## orthorhombic GeSe, two-dimensional structure, 2-layer
rev-vdW-DF2 results
cleavage energy Ecl: 0.50 J/m2